Calculated properties

Task: estimate the DFT-PBE result for Ta2W2Mo [I4mm] (+1% biaxial strain in the (001) plane).
Answer: relative change in the (001) interplanar spacing -0.787 %

Q: What does DFT-PBEsol give for tetragonal chromium(III) tantalate [I4₁md] (+2% biaxial strain in the (001) plane)?
A: The relative change in the (001) interplanar spacing is -1.417 %.

Q: What does DFT-PBEsol give for tetragonal BST 50/50 [P4mm] (+3% biaxial strain in the (001) plane) (remark: doubtful)?
A: The relative change in the (001) interplanar spacing is -2.372 %.

Task: estimate the DFT-PBE result for tetragonal Hf₂Ti₃C₂N₃ [I4/mmm] (+0.8% biaxial strain in the (001) plane).
Answer: relative change in the (001) interplanar spacing -0.319 %

Task: estimate the DFT-PBEsol result for tetragonal TiZrBa₂O₆ [P4mm] (+3% biaxial strain in the (001) plane).
Answer: relative change in the (001) interplanar spacing -1.982 %

Task: estimate the DFT-PBE result for SrCaTiO4 [I4mm] (-2% biaxial strain in the (001) plane).
Answer: relative change in the (001) interplanar spacing 1.459 %

Q: What does DFT-PBEsol give for tetragonal Sn₄PbS₅ [I4/mmm] (-0.75% biaxial strain in the (001) plane)?
A: The relative change in the (001) interplanar spacing is 0.152 %.

Task: estimate the DFT-PBE result for MnCoNi4Al4 [P4mm] (+3% biaxial strain in the (001) plane).
Answer: relative change in the (001) interplanar spacing -3.687 %

Q: What does DFT (r2SCAN) give for tetragonal ruthenia [P4₂/mnm] (-2.4% biaxial strain in the (001) plane)?
A: The relative change in the (001) interplanar spacing is 1.716 %.

Q: What does DFT-PBE give for tetragonal Al₃As₂Sb [I-4m2] (+1% biaxial strain in the (001) plane)?
A: The relative change in the (001) interplanar spacing is -0.968 %.

Task: estimate the DFT-PBEsol result for FePd3Cu3Al [P-4m2] (+1.6% biaxial strain in the (001) plane).
Answer: relative change in the (001) interplanar spacing -1.998 %

Task: estimate the DFT-PBEsol result for tetragonal SnMg₂SiN₄ [I-4] (-1% biaxial strain in the (001) plane).
Answer: relative change in the (001) interplanar spacing 1.381 %

Task: estimate the DFT-PBE result for tetragonal ZrHfGe₂O₈ [I-4] (+0.8% biaxial strain in the (001) plane).
Answer: relative change in the (001) interplanar spacing -0.693 %

Task: estimate the DFT (LDA) result for KBaTi2O6 [P4/mmm] (+1.6% biaxial strain in the (001) plane).
Answer: relative change in the (001) interplanar spacing -1.050 %

Task: estimate the DFT (LDA) result for tetragonal Ni₃Pt₃CoMn [P-4m2] (-0.75% biaxial strain in the (001) plane).
Answer: relative change in the (001) interplanar spacing 0.833 %

Task: estimate the DFT-PBE result for Sr2RuTiO6 [P4/mmm] (+0.8% biaxial strain in the (001) plane).
Answer: relative change in the (001) interplanar spacing -0.494 %

Q: What does DFT-PBE give for tetragonal NaInO [P4/mmm] (+1.5% biaxial strain in the (001) plane)?
A: The relative change in the (001) interplanar spacing is -0.267 %.

Q: What does DFT (r2SCAN) give for scheelite thorium orthogermanate (-1.5% biaxial strain in the (001) plane)?
A: The relative change in the (001) interplanar spacing is 1.575 %.

Q: What does DFT-PBEsol give for tetragonal Ni₂FeGe [P4/mmm] (+1% biaxial strain in the (001) plane) (remark: not the ground state)?
A: The relative change in the (001) interplanar spacing is -0.952 %.

Task: estimate the DFT-PBE result for Hf2SiN4 [I-42d] (-2.4% biaxial strain in the (001) plane).
Answer: relative change in the (001) interplanar spacing 1.958 %

Q: What does DFT-PBE give for tetragonal Ni₂Fe₂N [P4/mmm] (+2.4% biaxial strain in the (001) plane)?
A: The relative change in the (001) interplanar spacing is -1.541 %.

Task: estimate the DFT-PBE result for tetragonal MnCuAs (-3% biaxial strain in the (001) plane).
Answer: relative change in the (001) interplanar spacing 2.160 %

Q: What does DFT-PBEsol give for tetragonal NiCoFe₂ [P4/mmm] (+2% biaxial strain in the (001) plane)?
A: The relative change in the (001) interplanar spacing is -2.514 %.

Q: What does DFT-PBEsol give for Sr3Ru2O5Br2 [I4/mmm] (+1.5% biaxial strain in the (001) plane)?
A: The relative change in the (001) interplanar spacing is -3.443 %.